DFT results

Zn and Ti co-doped wurtzite AlN (16.7% and 16.7% of cation sites, respectively), (0001)-oriented film at +2% biaxial strain, single Al32Zn8Ti8N48 special quasirandom structure by r²SCAN+rVV10 (remark: this method missed its lab check) => electromechanical coupling coefficient k_t² 14.9 %
hydroxyl-terminated α-Al2O3(0001) at a bridging OH coverage of 15.3 nm⁻², Hf atom (in C12H27HfO3; bonded to 3 O, and to 3 O of the surface) of the adsorbed product of the step O-H* + Hf(OtBu)4 → O-Hf(OtBu)3* + tBuOH, adsorbed at a surface density of 0.73 × 10¹⁴ per cm² by HSE06 ΔSCF on r²SCAN+rVV10 geometries (remark: not checked against measurements; the product may have lower forms; less sure for a transition metal in a compound) => core-level Hf 4f7/2 binding-energy shift (relative to Hf bonded to 4 O in gaseous Hf(OtBu)4) -1.17 eV
free-standing Hf0.5Zr0.5O2 slab (parent phase: polar orthorhombic Pca21, orientation: (011), cation layers: 8), polar axis: c, cation order: alternating Hf/Zr planes, cell: 1×2 (75 Å²), adsorbates per cell: 1 OH⁻ (positive face) and 1 H⁺ (negative face) by r²SCAN+rVV10 (remark: not checked against measurements) => mean Bader charge of the cations in cation layer 1 from the face the polarization points toward 2.62 e, mean Bader charge of the cations in cation layer 2 from the face the polarization points toward 2.65 e, mean Bader charge of the cations in cation layer 3 from the face the polarization points toward 2.66 e, mean Bader charge of the cations in cation layer 4 from the face the polarization points toward 2.67 e, mean Bader charge of the cations in cation layer 5 from the face the polarization points toward 2.67 e, mean Bader charge of the cations in cation layer 6 from the face the polarization points toward 2.66 e
bare TiN(100), reaction pyrrole → NC4H4* + H* (by N-H scission, with the H going to the surface's N), 1.16 nm² cell, gas at 10 Pa by transition-state theory on r²SCAN+rVV10 (remark: this method missed its lab check on sticking probabilities; the product can fall back, so it assumes a further step that takes 1 s) => log10 of the net turnover frequency in s⁻¹ at 150 °C, neglecting competing reactions -5.8, log10 of the net turnover frequency in s⁻¹ at 250 °C, neglecting competing reactions -7.1, log10 of the net turnover frequency in s⁻¹ at 350 °C, neglecting competing reactions -8.0, log10 of the net turnover frequency in s⁻¹ at 450 °C, neglecting competing reactions -8.5
CHCC* → CH* + C2* on Al/Co-terminated CoAl(110) by optB88-vdW//rev-vdW-DF2 (remark: not checked against measurements; the program warned about an electronic state) => reaction energy with each species adsorbed separately -0.09 eV
reaction LaCl2(NCO)(g) + e⁻ → LaCl(NCO)(g) + Cl⁻(g) by r²SCAN-D4//ωB97X-D3(BJ) (remark: not checked against measurements) => 0 K thermochemical threshold energy 1.70 eV
CsCl-type CaCd by RPBE + Boltzmann transport with electron-phonon scattering (remark: the same calculation in r2SCAN missed its lab check on Hall coefficients for a constant mean free path) => ordinary Hall coefficient for ω_cτ ≪ 1 at 295 K (R_H < 0 for electrons) 0.288 ×10⁻¹⁰ m³/C, phonon-limited Hall mobility μ_H at 295 K 2.8 cm2/V·s
H_i near the a-Al2O3/a-InGa3Zn2O8 interface, 1.3 Å from interface 2 in a-InGa3Zn2O8, bonded to 1 O for q = +1 and to 1 Ga + 1 In for q = -1 by r2SCAN meta-GGA (remark: one site in one model; shallow levels aren't counted) => Fermi-level-independent charge state in the band gap of amorphous InGa3Zn2O8 1 e
a free-standing (010) film of 6 cation layers cut from polar orthorhombic (Pca21) HfO2, polar axis c, with 1 × (O replaced by NH) on each face per 26 Å² cell by LDA on r²SCAN+rVV10 geometries (remark: not checked against measurements) => E_surf (mean of both faces, relative to the crystal and free NH3 and H2O at 0 K) 2.92 J/m2, relative energy (references: monoclinic P21/c bulk, free NH3 and free H2O, 0 K) 849.2 meV per cation, energy of the parent bulk crystal relative to the bulk monoclinic (P21/c) phase 48.6 meV per cation, surface functionalization energy per O replaced by NH (from the bare film, reactant NH3, byproduct H2O, negative if downhill) 1.302 eV
CH3(ads) → CH2(ads) + H(ads) on Si-terminated IrSi(011) (axes b < a < c) by RPBE//rev-vdW-DF2 (remark: not checked against measurements) => reaction energy with each species adsorbed separately 0.86 eV
reaction Ru(CH2CHCHCH2)(PhEt)* + O* → Ru(CH2CHCHCH)(PhEt)* + OH* on Ru(10-15), PhEt: ethylbenzene by r²SCAN+rVV10//rev-vdW-DF2 (remark: the same calculation in rev-vdW-DF2 missed its lab check; a lower path, on which other bonds change too, may exist; a much lower path may exist; further bonds break past the saddle) => ΔE‡ from the separately adsorbed reactants 2.21 eV
TiBr2 adsorbed on an aluminum-terminated γ-TiAl(110) slab by optB88-vdW//rev-vdW-DF2 (remark: the same calculation in rev-vdW-DF2 missed its lab check) => formation energy relative to Ti(s), HBr(g) and H2(g) -4.04 eV
amorphous In-Ga-Zn oxide (In:Ga:Zn = 2:1:2), Zn atom (bonded to 4 O at 1.97 to 2.00 Å), defect-free, quenched sample 1 by LAK on r²SCAN geometries (remark: such values missed their lab check; a learned potential made the glass) => nuclear quadrupole coupling constant C_Q of ⁶⁷Zn 16.2 MHz
+2 charge state of the peroxide created when holes self-trap in amorphous Ga2O3, on atoms at most a few Å from an O site at the VB maximum, starting Ga–O bond distances 1.81/1.90/1.94 Å by HISS (remark: a learned potential made the glass; not checked against measurements, and a related check on crystals missed; one site in one model; includes a lasting rearrangement of the glass) => trap depth E_c − E_t (2+/0) 3.18 eV, trap level E_t − E_v (2+/0) 1.54 eV
gaseous Co(O)H2⁻, triplet, anion of: dihydridooxocobalt by ωB97X-D3(BJ) (remark: a ground state's spin is unsure) => r(Co-O) 1.617 Å, min. Co-H distance (centre to ligand) 1.482 Å, longest centre–ligand distance r_max(Co–H) 1.634 Å, ∠H–Co–H 102 deg, smallest H–Co–O bond angle 103 deg, maximum H–Co–O valence angle 154 deg
intermediate in the gas-phase ligand metathesis TiI4 + Al(CH3)3 → Ti(CH3)I3 + Al(CH3)2I, singlet state, after bond formation but before bond cleavage by ωB97X-D3(BJ) => r_Al–I (bond formed during the reaction) 2.57 Å, aluminum-iodine bond order from Mayer analysis for the bond that the reaction forms 0.64
N on O's site in amorphous In-Ga-Zn oxide (In:Ga:Zn = 1:3:2), at an O site originally bonded to Ga at 1.87 Å, Ga at 1.87 Å, Ga at 1.88 Å, Fermi level at the conduction band minimum, against ½N2 and ½O2 by HSE06 hybrid DFT (remark: a learned potential made the glass; not checked against measurements, and a related check on crystals missed; one site in one model) => formation energy of the defect in the +1 charge state 6.32 eV, formation energy of the defect in the -1 charge state 3.45 eV
amorphous-phase In2O3, O atom (bonded to 4 In; 3.77 Å from the defect) at interstitial H (charge +1; as a hydroxyl; nearest metals In at 2.9 Å, In at 2.9 Å, In at 2.9 Å, In at 3.1 Å and In at 3.1 Å) by r2SCAN meta-GGA (remark: not checked against measurements; a learned potential made the glass; without the cell's charged background, about 0.2 eV higher per unit of positive charge; with the core hole its sign may differ) => ΔE_B(O 1s, initial state) with respect to the pristine-film O average 0.39 eV, defect-induced initial-state shift in the O 1s binding energy of the same atom -0.04 eV
N–K pair (neutral atoms, isolated), for the lowest-energy unrestricted determinant found by scalar-relativistic Hartree-Fock (remark: unlike r2SCAN's) => twice the total spin projection (2S_z) at 0.15 Å 0.00, twice the total spin projection (2S_z) at 0.2 Å 0.00, twice the total spin projection (2S_z) at 0.25 Å 0.00, twice the total spin projection (2S_z) at 0.3 Å 0.00
fcc Cu(001) / Al-terminated θ-CuAl2(001) junction, bottom layer named first, 29:5 surface-cell coincidence, residual strain ≤ 0.7%, close-packed rows at 3° to those of the preceding crystal by r²SCAN + Landauer transport (remark: this method missed its lab check on sharp joins of pure metals; an idealized interface) => ASR (area-specific resistance) 0.969 fΩ m², mean electron reflection probability for incidence from the lower Cu 52.1 %, R̄ for electrons incident from the upper CuAl2 50.9 %, G/A (Landauer) 0.5321 ×10¹⁵ S/m²
Si(100)-(2×1), with one F on each dimer atom, etch step F2(g) → F (on a further Si and a further Si) + F (on a further Si), with the surface's Si-Si parted (the first reaction of F2 near the Si-Si back bond of (*Si)SiF3; once the site has reacted with 2 F2; Ge in place of one of the site's Si neighbours), 1.18 nm² cell by r²SCAN+rVV10 (remark: this method missed its lab check on barriers; a ligand bridges two atoms, which the equation doesn't show; another bond may react more easily; the saddle may be that of another motion) => E_b,rev 5.77 eV
orthorhombic YNiGa in Pnma, #62, r2SCAN-relaxed structure, b < a < c by r²SCAN + SOC + Boltzmann transport with a constant mean free path (remark: the same calculation in r2SCAN missed its lab check) => apparent charge-carrier density from the modulus of the mean Hall constant at 295 K 2.19 ×10²² cm⁻³, 295 K Hall mobility per nm of MFP 1.78 cm2/V·s
tetragonal PtPb3Bi in P4_2/mnm, #136, geometry optimized at the r²SCAN level by PBEsol + Boltzmann transport with a constant mean free path (remark: not checked against measurements; without dispersion, so weakly bound layers or chains may lie too far apart) => [ρ(B) − ρ(0)]/ρ(0) (orbital, B ⊥ J, mean of three axes, Bλ = 100 T nm) 6.1 %, [ρ(B) − ρ(0)]/ρ(0) (orbital, B ⊥ J, mean of three axes, Bλ = 1000 T nm) 110 %, orbital LMR at B × MFP = 100 T nm (mean of three axes) 2.8 %, orbital LMR at B × MFP = 1000 T nm (mean of three axes) 34 %
an extra O atom in amorphous Al60Ti40, mean over cells, without zero-point energy by PBEsol on rescaled r²SCAN geometries (remark: not checked against measurements; a learned potential made the glass) => solution energy per atom at the most stable site relative to triplet O2 gas -4.84 eV
short-circuited WN(0001)/Pca2_1-HfO2(111)/WN(0001) heterostructure with each electrode terminated by its W plane, 6 cation layers thick, NiAs-type WN strained to match the film, abrupt interfaces, single domain, polarization referenced to cubic fluorite by r²SCAN+rVV10 (remark: not checked against measurements) => mean cation–anion relative polar displacement along the plane normal in the bulk 0.17 Å
NbNiB in Cmcm, r2SCAN structure, axes c < a < b by HSE06 + Boltzmann transport with a constant relaxation time (remark: the same calculation in r2SCAN missed its lab check on Hall coefficients for a constant mean free path; the mean Hall coefficient's sign depends on the scattering that is assumed; so anisotropic that a polycrystal's value can lie far from the mean) => low-field Hall coefficient R_0 for H ∥ a at T = 295 K -1.11 ×10⁻¹⁰ m³/C, weak-field ordinary Hall coefficient at 295 K with the magnetic field along the b axis 1.03 ×10⁻¹⁰ m³/C, ordinary Hall resistivity per unit field ρ_H/B at 295 K for weak B along c (negative for electron-like conduction) 0.280 ×10⁻¹⁰ m³/C, ordinary R_H at 295 K (low-field limit, directional average, negative if electron-like) 0.069 ×10⁻¹⁰ m³/C
amorphous In-Ga-Zn oxide (In:Ga:Zn = 1:1:2), O atom (bonded to 2 Ga and 1 Zn; 2.65 Å from the defect) at interstitial H (charge -1; as a hydroxyl; nearest metals Zn at 2.4 Å, Zn at 2.4 Å, Zn at 2.5 Å, Ga at 2.8 Å and In at 3.0 Å) by r2SCAN meta-GGA (remark: such values missed their lab check; a learned potential made the glass; it may ionize in a larger cell; metals trap two of the electrons, and in HSE06 such forms are almost never as stable as charge +1) => ¹⁷O quadrupolar coupling constant C_Q -4.01 MHz, EFG asymmetry parameter η 0.84
TiReSi in P-62m, r2SCAN structure by r²SCAN + SOC => (ρ₀λ)_a, constant mean free path 67.6 ×10⁻¹⁶ Ω m², c-axis ρ₀λ figure of merit in the constant-mean-free-path approximation 19.2 ×10⁻¹⁶ Ω m², resistivity times electron mean free path (same λ for all states, from the directional mean of the conductivity) 36.8 ×10⁻¹⁶ Ω m²
aqueous conversion of [Ta(C4H4O5)(OH)3(H2O)] (distorted octahedral, singlet, ligand bound by 1 alcohol O and 1 carboxyl O, protonated at carboxyl O) to [Ta(C4H4O5)(OH)3] (octahedral, singlet, ligand bound by 1 alcohol O and 2 carboxyl O, protonated at carboxyl O), balanced by liquid water; ligand, in any protonation state: L-malate by r²SCAN-D4/SMD//B3LYP-D4 with no outer waters (remark: not checked against measurements) => standard Gibbs energy difference (products − reactants) at 25 °C -0.1 kJ/mol
(100) surface of β-ZrF4, ligand transfer F* + BCl3 → Cl* + BFCl2, which hands Cl to a top Zr atom (originally bonded to 6 F; already with 2 Cl in place of as many F), lateral cell area of 1.54 nm² by r²SCAN+rVV10 => ΔE_ZPE for the barrier measured from the adsorbed state 0.00 eV, ZPE correction to the transition-state energy (vs. separated reactants) 0.02 eV, ΔZPE of adsorption before reaction 0.02 eV
amorphous In-Ga-Zn oxide (In:Ga:Zn = 1:1:4), O atom (bonded to 1 In, 1 Ga and 2 Zn; to 1 In, 1 Ga and 1 Zn without the defect; 3.53 Å from the defect) at interstitial H (charge -1; as a hydroxyl; nearest metals Ga at 2.5 Å, Zn at 2.7 Å, In at 2.8 Å, Ga at 3.4 Å and Zn at 3.6 Å) by HSE06 on r²SCAN geometries (remark: such values missed their lab check; a learned potential made the glass; metals trap two of the electrons, and in HSE06 such forms are almost never as stable as charge +1; includes a lasting rearrangement of the glass; the sign means little, as η is near 1) => ¹⁷O quadrupolar coupling constant C_Q -2.67 MHz
the reaction CHNH2* → CNH2* + H* on Al-terminated Al3Ta(110) by harmonic transition-state theory on optB88-vdW//rev-vdW-DF2 (remark: the same calculation in rev-vdW-DF2 missed its lab check on barriers) => log10 k_f(200 °C) in s⁻¹ 5.4, log10 k_f(300 °C) in s⁻¹ 6.9, log10 k_f(400 °C) in s⁻¹ 7.9, 300 °C reverse rate constant per site at unit coverages, log10(k/s⁻¹) 12.4